Cu1 O6 Ta1 V1 (space group #1) by MVS (remark: not the ground state) => largest spin moment on one atom 0.650 μB
Cr1 F6 Hg1 (space group #148) by LDA+U => largest spin moment on one atom 2.096 μB
Rb2RuI6 (space group Fm-3m) by PBEsol+SOC => largest spin moment on one atom 1.178 μB, largest orbital moment on one atom, in size 0.284 μB
orthorhombic SrCuO<sub>2</sub>, Ru-for-Cu substitution (RuCu), 1 in 8 by HSEsol => largest spin moment on one atom 1.861 μB
Cs1 Mo2 O8 V1 (space group #147), Nb-for-Mo substitution (Nb<sub>Mo</sub>), 1 in 6 by r²SCAN0 (remark: doubtful: the result may have an error that comes from the set-up or the analysis) => largest spin moment on one atom 1.344 μB
(10-10)-oriented Br6 Cr1 Cs2 Li1 surface (space group #164), 19.3 Å film by DFT (r2SCAN) => largest spin moment on one atom 3.035 μB
(100)-oriented Fe3 Ni2 Pt4 surface (space group #12), 15.7 Å film by r²SCAN+rVV10 (remark: doubtful: the result may have an error that comes from the set-up or the analysis) => largest spin moment on one atom 3.389 μB
Co2 Fe3 Ni1 (space group #156) by DFT-PBEsol (remark: not the ground state) => largest spin moment on one atom 2.158 μB, transverse speed of sound in a polycrystal 3.516 km/s, elastic Debye temperature 531.5 K
Cd3 O8 Sn2 Zn1 (space group #44), Al-for-Sn substitution (AlSn), 1 in 4 by DFT-PBEsol => largest spin moment on one atom 0.156 μB
Cl3 V1 (space group #12), freestanding sheet, 2 layers by HSE06+D3(BJ) => largest spin moment on one atom 1.839 μB
Cr1 Mo2 O6 V1 (space group #146) by DFT-PBEsol (remark: doubtful) => largest spin moment on one atom 0.209 μB
CrWN2 (space group R3m), (11-20) surface, 8.5 Å film by DFT (r2SCAN) (remark: not the ground state; doubtful) => largest spin moment on one atom 3.239 μB
Ag2 Au9 Mn1 (space group #123) by hybrid DFT (HSE06) (remark: not the ground state) => largest spin moment on one atom 4.473 μB
Cu1 Mn1 S6 Sn2 (space group #6) by hybrid DFT (HSE06) => largest spin moment on one atom 4.330 μB
(100)-oriented Cu1 K2 S4 V1 surface (space group #70), 4.0 Å film by hybrid DFT (HSE06) => largest spin moment on one atom 2.341 μB
Al2 Ca1 O4 (space group #11), Re-for-Al substitution (ReAl) (site 1 of 2), 1 in 8 by r²SCAN+rVV10 (remark: doubtful: the result may have an error that comes from the set-up or the analysis) => largest spin moment on one atom 1.130 μB